{"compound": "Sc5Mg2RhPt2", "space_group": "P4/mbm", "method": "r²SCAN", "g(E_F) [per eV per atom]": 0.69}